Relaxed structures from a DFT study of Fe on Al's site at the perfect basal screw dislocation in AlN (P63mc)

They can include metastable forms and reference structures, such as a clean host or a free molecule. Learned potentials proposed many of the starting structures, and made any amorphous part.

The defect in the dipole's cell (Al287FeN288, charge +1, net moment 4 μB), relaxed in r2SCAN:
576
Lattice="16.2484 -14.9327 1.5532 16.1962 14.9327 -1.5536 0 0 12.4276" pbc="T T T"
N 22.73 7.164 -0.668
Al 10.136 7.755 -0.59
Al 20.935 7.768 -0.489
N 20.939 9.663 -0.463
N 20.936 4.69 -0.387
Al 11.945 5.279 -0.385
N 11.933 7.175 -0.435
N 17.332 7.176 -0.373
Al 15.536 7.764 -0.362
N 15.539 9.659 -0.36
Al 11.941 10.233 -0.443
Al 17.332 10.252 -0.358
N 15.542 4.686 -0.283
Al 17.332 5.282 -0.299
N 17.328 12.148 -0.288
Al 15.536 12.735 -0.26
N 11.928 2.191 -0.164
Al 20.908 2.797 -0.244
N 17.32 2.192 -0.129
Al 15.529 2.789 -0.136
N 15.559 -0.299 0.116
Al 17.34 0.296 0.091
N 20.952 -0.315 0.179
Al 11.957 0.289 0.157
N 3.773 2.202 0.184
Al 29.067 2.791 0.183
N 17.348 -2.786 0.292
Al 15.554 -2.197 0.266
Al 22.714 0.296 0.27
N 25.404 2.173 0.319
N 11.96 -2.798 0.357
Al 20.954 -2.216 0.393
N 10.198 -0.306 0.35
Al 10.175 -2.191 0.501
Al 7.442 2.791 0.52
N 10.16 -5.272 0.62
Al 22.756 -4.69 0.642
N 22.744 -2.789 0.622
N 7.44 4.688 0.586
Al 25.448 5.274 0.598
N 26.391 -5.279 0.945
Al 6.535 -4.669 0.925
N 23.659 4.67 0.948
N 9.216 7.17 0.947
Al 23.643 7.767 0.862
N 6.522 -2.772 0.958
Al 23.669 2.78 1.001
Al 9.226 5.27 0.957
Al 26.41 -2.211 1.072
N 20.027 7.18 1.08
Al 12.841 7.76 1.126
N 12.844 9.653 1.117
Al 20.028 10.254 1.109
N 28.192 -2.806 1.207
Al 4.732 -2.196 1.171
N 26.438 -0.322 1.231
N 9.178 2.19 1.236
N 12.85 4.686 1.195
Al 20.023 5.289 1.167
N 14.636 7.174 1.193
Al 18.231 7.769 1.172
N 18.234 9.663 1.186
Al 14.638 10.245 1.195
Al 6.48 0.327 1.304
N 18.234 4.691 1.261
Al 14.641 5.278 1.255
N 14.637 12.141 1.278
Al 18.228 12.739 1.274
N 4.719 -0.3 1.374
N 31.783 -0.299 1.441
Al 28.196 0.283 1.409
N 14.628 2.193 1.434
N 20.001 2.191 1.351
Al 12.839 2.791 1.375
Al 18.215 2.794 1.4
Al 1.123 0.3 1.463
N 14.654 -12.74 1.672
Al 18.241 -12.135 1.699
N 12.872 -0.303 1.726
N 18.25 -0.3 1.67
Al 14.649 0.293 1.651
Al 20.027 0.302 1.679
N 28.15 2.186 1.72
N 18.254 -10.236 1.842
N 14.657 -2.79 1.835
Al 18.249 -2.2 1.837
Al 4.682 2.808 1.781
N 12.87 -10.248 1.914
Al 14.663 -9.653 1.852
Al 20.046 -9.641 1.931
N 14.654 -7.758 1.916
Al 18.25 -7.165 1.933
N 18.254 -5.269 1.923
Al 14.655 -4.685 1.916
N 20.043 -2.788 1.945
Al 12.864 -2.198 1.882
Al 9.221 0.276 1.896
N 6.436 2.18 1.94
Al 26.378 2.794 1.885
N 20.046 -7.747 2.022
Al 12.86 -7.168 1.985
N 12.862 -5.277 1.998
Al 20.048 -4.687 2.002
N 23.735 -0.309 1.964
N 9.236 -2.777 2.099
N 26.374 4.678 2.105
Al 6.505 5.271 2.129
N 9.239 -7.764 2.165
Al 23.671 -7.175 2.244
N 23.679 -5.269 2.217
Al 9.247 -4.675 2.189
Al 23.683 -2.207 2.181
N 22.729 7.168 2.439
N 7.453 -5.266 2.453
Al 25.475 -4.691 2.482
Al 7.454 -2.185 2.499
Al 22.727 5.273 2.516
Al 10.135 7.758 2.515
N 25.464 -2.788 2.577
N 10.157 4.685 2.557
Al 20.934 7.769 2.617
N 20.939 9.664 2.644
N 3.823 -2.784 2.724
N 7.501 -0.292 2.71
N 22.658 2.168 2.686
N 20.932 4.7 2.72
Al 11.945 5.28 2.722
N 11.932 7.176 2.672
N 17.331 7.178 2.734
Al 15.535 7.765 2.746
N 15.537 9.66 2.748
Al 11.938 10.236 2.663
Al 17.33 10.253 2.749
Al 29.095 -2.205 2.788
Al 25.457 0.265 2.776
Al 10.152 2.797 2.778
N 15.541 4.687 2.824
Al 17.33 5.284 2.806
N 17.325 12.149 2.82
Al 15.533 12.736 2.848
N 29.101 -0.308 2.946
N 11.928 2.191 2.943
Al 20.901 2.807 2.862
N 2.025 -0.295 2.991
Al 3.807 0.311 2.977
Al 30.88 0.293 3.013
N 17.317 2.194 2.977
Al 15.527 2.79 2.97
N 17.343 -12.734 3.229
Al 15.557 -12.142 3.242
N 15.556 -0.299 3.223
Al 17.337 0.297 3.194
N 20.945 -0.305 3.285
Al 11.957 0.29 3.264
Al 22.697 0.327 3.341
N 3.773 2.202 3.292
Al 29.064 2.792 3.286
N 15.561 -10.245 3.39
Al 17.353 -9.648 3.403
N 17.349 -2.786 3.398
Al 15.554 -2.197 3.372
N 25.4 2.178 3.423
N 20.956 -10.225 3.485
Al 11.968 -9.65 3.494
N 11.951 -7.757 3.546
N 17.35 -7.752 3.478
Al 15.555 -7.167 3.47
N 15.557 -5.272 3.471
Al 17.35 -4.683 3.467
N 11.961 -2.798 3.463
Al 20.954 -2.207 3.497
N 10.198 -0.306 3.457
Al 20.958 -7.167 3.592
N 20.964 -5.266 3.572
Al 11.957 -4.688 3.558
Al 10.175 -2.191 3.607
Al 7.442 2.792 3.627
Al 10.157 -7.165 3.702
N 10.16 -5.27 3.727
Al 22.757 -4.678 3.744
N 22.747 -2.773 3.726
N 7.44 4.689 3.692
Al 25.449 5.281 3.702
N 22.752 -7.759 3.772
Al 6.535 -4.669 4.032
Al 23.643 7.77 3.968
N 26.388 -5.275 4.05
N 6.523 -2.772 4.064
Al 23.669 2.8 4.093
N 23.662 4.686 4.057
Al 9.226 5.272 4.064
N 9.215 7.175 4.053
Al 26.404 -2.205 4.172
N 20.025 7.185 4.188
Al 12.84 7.762 4.233
N 12.841 9.657 4.225
Al 20.027 10.254 4.215
N 28.186 -2.803 4.313
Al 4.732 -2.197 4.277
N 26.424 -0.315 4.323
N 9.178 2.189 4.343
N 12.849 4.687 4.303
Al 20.019 5.296 4.272
N 14.635 7.175 4.3
Al 18.229 7.771 4.279
N 18.233 9.665 4.293
Al 14.635 10.247 4.302
Al 6.48 0.327 4.411
N 18.232 4.694 4.368
Al 14.64 5.279 4.362
N 14.63 12.144 4.385
Al 18.228 12.739 4.381
N 4.72 -0.3 4.481
Al 28.185 0.286 4.507
N 14.627 2.194 4.542
N 19.993 2.198 4.459
Al 12.838 2.792 4.482
Al 18.209 2.798 4.505
N 31.776 -0.298 4.551
Al 1.119 0.3 4.571
N 14.652 -12.74 4.778
Al 18.241 -12.135 4.807
N 12.872 -0.302 4.833
N 18.243 -0.299 4.775
Al 14.648 0.294 4.758
Al 20.013 0.31 4.775
N 28.147 2.187 4.824
N 18.255 -10.235 4.949
N 14.657 -2.789 4.942
Al 18.248 -2.2 4.943
Al 4.682 2.809 4.887
N 12.87 -10.248 5.021
Al 14.663 -9.653 4.959
Al 20.046 -9.64 5.038
N 14.654 -7.758 5.022
Al 18.25 -7.164 5.04
N 18.255 -5.267 5.03
Al 14.655 -4.685 5.023
Al 12.864 -2.198 4.989
Al 9.221 0.276 5.003
N 6.436 2.18 5.047
Al 26.379 2.803 4.98
N 20.047 -7.744 5.129
Al 12.86 -7.167 5.092
N 12.862 -5.276 5.105
Al 20.049 -4.683 5.107
N 20.045 -2.784 5.052
N 23.733 -0.298 5.091
N 9.237 -2.776 5.206
N 26.375 4.684 5.209
Al 6.505 5.272 5.235
N 9.24 -7.758 5.271
Al 23.669 -7.17 5.35
N 23.676 -5.26 5.325
Al 9.247 -4.674 5.296
Al 23.683 -2.196 5.288
N 22.728 7.174 5.546
N 7.453 -5.264 5.56
Al 25.473 -4.686 5.586
Al 7.454 -2.185 5.606
Al 22.726 5.282 5.62
Al 10.134 7.761 5.622
N 25.461 -2.782 5.681
N 10.157 4.685 5.663
Al 20.933 7.771 5.725
N 3.822 -2.784 5.83
N 7.502 -0.291 5.817
N 22.648 2.191 5.788
N 20.931 4.709 5.826
Al 11.944 5.281 5.829
N 11.93 7.178 5.779
N 17.331 7.179 5.842
N 20.938 9.666 5.751
Al 11.935 10.24 5.771
Al 29.086 -2.204 5.895
Al 25.452 0.283 5.863
Al 10.152 2.798 5.885
N 15.541 4.687 5.931
Al 17.33 5.286 5.915
Al 15.535 7.766 5.852
N 15.537 9.661 5.854
Al 17.331 10.254 5.855
N 17.325 12.149 5.926
N 11.928 2.191 6.05
Al 20.89 2.822 5.965
Al 15.533 12.737 5.953
N 2.025 -0.295 6.097
N 29.079 -0.306 6.055
Al 3.807 0.312 6.083
Al 30.869 0.292 6.121
N 17.317 2.195 6.085
Al 15.526 2.791 6.078
N 17.341 -12.734 6.336
Al 15.554 -12.143 6.349
N 15.554 -0.298 6.33
Al 17.334 0.298 6.301
N 20.932 -0.302 6.384
Al 11.957 0.29 6.371
Al 22.648 0.374 6.396
N 3.773 2.203 6.398
Al 29.059 2.789 6.393
N 15.56 -10.246 6.498
Al 17.352 -9.648 6.51
N 17.349 -2.785 6.505
Al 15.553 -2.197 6.479
N 25.401 2.187 6.523
N 20.956 -10.225 6.591
Al 11.97 -9.649 6.6
N 17.349 -7.752 6.585
Al 15.554 -7.167 6.577
N 15.557 -5.272 6.578
Al 17.349 -4.682 6.574
N 11.961 -2.797 6.57
Al 20.95 -2.203 6.604
N 10.199 -0.306 6.564
N 11.952 -7.756 6.653
Al 20.958 -7.165 6.699
N 20.967 -5.26 6.68
Al 11.958 -4.688 6.665
Al 10.175 -2.191 6.715
Al 7.442 2.792 6.734
Al 10.158 -7.163 6.808
N 10.161 -5.269 6.834
N 22.753 -2.752 6.845
N 7.439 4.689 6.799
Al 25.453 5.285 6.807
N 22.752 -7.757 6.877
Al 22.759 -4.674 6.853
Al 6.535 -4.669 7.139
Al 23.643 7.771 7.076
N 26.384 -5.269 7.158
N 6.522 -2.772 7.171
Al 23.687 2.815 7.174
N 23.663 4.691 7.161
Al 9.226 5.272 7.17
N 9.214 7.174 7.159
Al 26.388 -2.204 7.28
N 20.027 7.183 7.298
Al 12.84 7.763 7.339
N 12.842 9.657 7.329
Al 20.028 10.256 7.323
N 28.174 -2.795 7.423
Al 4.732 -2.196 7.384
N 26.371 -0.309 7.447
N 9.178 2.19 7.45
N 12.85 4.687 7.409
Al 20.022 5.294 7.382
N 14.635 7.175 7.407
Al 18.23 7.771 7.387
N 18.233 9.664 7.399
Al 14.637 10.247 7.409
Al 6.48 0.328 7.517
N 18.236 4.692 7.476
Al 14.641 5.279 7.469
N 14.633 12.143 7.491
Al 18.228 12.74 7.487
N 4.719 -0.3 7.587
Al 28.168 0.283 7.621
N 14.628 2.194 7.649
N 19.998 2.195 7.565
Al 12.839 2.792 7.589
Al 18.209 2.797 7.614
N 31.776 -0.298 7.653
Al 1.119 0.3 7.675
N 14.647 -12.741 7.885
Al 18.241 -12.135 7.913
N 12.872 -0.302 7.941
N 18.243 -0.3 7.882
Al 14.649 0.294 7.866
Al 20.011 0.309 7.88
N 28.14 2.183 7.933
N 14.657 -2.789 8.049
Al 4.681 2.809 7.994
N 12.868 -10.25 8.128
N 18.254 -10.236 8.056
Al 14.662 -9.654 8.066
Al 20.046 -9.64 8.144
N 14.653 -7.758 8.129
Al 18.249 -7.165 8.146
N 18.254 -5.267 8.136
Al 14.655 -4.684 8.13
Al 12.864 -2.198 8.096
Al 18.246 -2.2 8.051
Al 9.221 0.276 8.11
Al 26.377 2.804 8.09
N 20.046 -7.745 8.233
Al 12.86 -7.167 8.199
N 12.862 -5.276 8.212
Al 20.047 -4.687 8.215
N 20.044 -2.784 8.158
N 6.436 2.18 8.154
N 9.237 -2.776 8.313
N 23.714 -0.245 8.26
N 26.372 4.682 8.316
Al 6.504 5.271 8.342
N 9.24 -7.756 8.378
N 23.675 -5.262 8.43
Al 9.247 -4.674 8.404
Al 23.659 -2.234 8.435
Al 23.669 -7.172 8.455
N 7.453 -5.264 8.668
Al 25.471 -4.688 8.697
Al 7.454 -2.185 8.713
Al 22.731 5.278 8.729
N 22.729 7.169 8.655
Al 10.135 7.758 8.728
N 25.447 -2.771 8.796
N 10.157 4.685 8.769
Al 20.935 7.773 8.833
N 3.822 -2.783 8.937
N 7.501 -0.291 8.924
N 22.682 2.168 8.873
N 20.942 4.686 8.934
Al 11.945 5.28 8.936
N 11.932 7.177 8.885
N 17.332 7.177 8.948
N 20.939 9.666 8.858
Al 11.94 10.237 8.877
Al 29.091 -2.203 9.001
Al 10.152 2.798 8.991
N 15.542 4.686 9.038
Al 17.331 5.284 9.022
Al 15.536 7.765 8.959
N 15.538 9.66 8.96
Al 17.332 10.253 8.962
N 17.327 12.149 9.033
Al 25.487 0.304 9.055
Al 20.886 2.798 9.077
Al 15.535 12.736 9.06
N 2.025 -0.295 9.202
N 29.088 -0.305 9.154
Al 3.807 0.312 9.189
Al 30.874 0.292 9.223
N 11.928 2.191 9.157
N 17.32 2.194 9.193
Al 15.528 2.79 9.185
N 17.34 -12.735 9.442
N 15.558 -0.299 9.438
Al 17.339 0.297 9.411
Al 15.553 -12.143 9.455
N 20.937 -0.314 9.48
Al 11.957 0.29 9.478
N 3.773 2.203 9.505
Al 29.061 2.79 9.5
N 15.56 -10.246 9.604
Al 17.352 -9.649 9.617
N 17.349 -2.786 9.612
Al 15.553 -2.197 9.586
N 25.412 2.185 9.646
N 20.955 -10.224 9.698
Al 11.969 -9.649 9.708
N 17.349 -7.753 9.691
Al 15.554 -7.167 9.684
N 15.556 -5.272 9.684
Al 17.349 -4.683 9.681
N 11.961 -2.798 9.677
Al 20.948 -2.225 9.718
N 10.199 -0.306 9.671
Fe 22.734 0.364 9.652
N 11.95 -7.756 9.76
Al 20.954 -7.171 9.806
N 20.959 -5.27 9.787
Al 11.957 -4.688 9.772
Al 10.175 -2.191 9.822
Al 7.442 2.792 9.84
Al 10.156 -7.165 9.918
N 10.16 -5.27 9.942
N 7.439 4.689 9.906
Al 25.451 5.274 9.916
N 22.751 -7.758 9.984
Al 22.752 -4.698 9.966
N 22.735 -2.792 9.955
Al 6.535 -4.668 10.246
Al 23.643 7.769 10.184
N 26.388 -5.273 10.26
N 6.522 -2.771 10.278
Al 23.691 2.783 10.341
N 23.657 4.666 10.267
Al 9.226 5.27 10.277
N 9.217 7.172 10.266
Al 26.406 -2.203 10.398
N 20.028 7.177 10.401
Al 12.841 7.76 10.446
N 12.844 9.654 10.436
Al 20.028 10.255 10.43
N 28.188 -2.802 10.527
Al 4.732 -2.196 10.491
N 12.85 4.686 10.516
Al 20.026 5.287 10.491
N 14.636 7.174 10.513
Al 18.231 7.769 10.493
N 18.235 9.662 10.506
Al 14.638 10.245 10.516
N 26.439 -0.314 10.561
Al 6.48 0.327 10.624
N 9.178 2.19 10.556
N 18.238 4.689 10.581
Al 14.641 5.278 10.576
N 14.638 12.141 10.598
Al 18.228 12.739 10.595
N 4.719 -0.3 10.694
Al 28.201 0.286 10.734
N 20.003 2.185 10.672
Al 12.839 2.791 10.696
Al 18.214 2.793 10.722
N 31.779 -0.298 10.759
Al 1.121 0.3 10.782
N 14.628 2.193 10.756
N 14.648 -12.74 10.991
Al 18.24 -12.135 11.019
N 12.873 -0.303 11.048
N 18.254 -0.301 10.99
Al 14.65 0.293 10.973
Al 20.029 0.3 11.013
N 28.154 2.186 11.043
Al 4.681 2.808 11.101
N 12.868 -10.249 11.234
N 18.253 -10.236 11.163
Al 14.662 -9.654 11.173
N 14.653 -7.758 11.236
N 18.252 -5.269 11.244
Al 14.655 -4.685 11.237
N 14.657 -2.79 11.156
Al 12.864 -2.198 11.203
Al 18.247 -2.202 11.159
Al 9.221 0.276 11.217
Al 26.388 2.795 11.215
Al 20.045 -9.642 11.252
N 20.045 -7.748 11.342
Al 12.86 -7.168 11.306
Al 18.249 -7.166 11.254
N 12.862 -5.277 11.319
Al 20.046 -4.691 11.324
N 20.039 -2.79 11.267
N 23.773 -0.349 11.33
N 6.436 2.18 11.26
N 9.236 -2.777 11.42
N 26.373 4.677 11.426
Al 6.504 5.27 11.449
N 9.238 -7.765 11.486
N 23.68 -5.271 11.538
Al 9.247 -4.674 11.511
Al 23.69 -2.236 11.518
Al 23.671 -7.177 11.564
N 7.453 -5.265 11.774
Al 25.479 -4.698 11.805
Al 7.454 -2.185 11.82
Al 22.727 5.27 11.839
N 25.472 -2.798 11.902
N 10.157 4.684 11.877
N 3.823 -2.783 12.044
N 7.501 -0.291 12.031
N 22.668 2.14 11.994
Al 29.096 -2.206 12.11
Al 25.476 0.26 12.13
Al 10.152 2.797 12.098
N 2.025 -0.295 12.31
N 29.104 -0.309 12.267
Al 3.807 0.311 12.296
Al 30.882 0.292 12.334
N 17.341 -12.735 12.549
Al 15.554 -12.143 12.562
N 15.56 -10.246 12.711
Al 17.352 -9.649 12.724
N 20.955 -10.226 12.805
Al 11.968 -9.65 12.816
N 17.349 -7.753 12.799
Al 15.554 -7.167 12.791
N 15.556 -5.273 12.792
Al 17.349 -4.683 12.789
N 11.95 -7.757 12.867
Al 20.956 -7.171 12.913
N 20.962 -5.27 12.893
Al 11.957 -4.689 12.879
Al 10.156 -7.168 13.024
N 22.752 -7.761 13.092
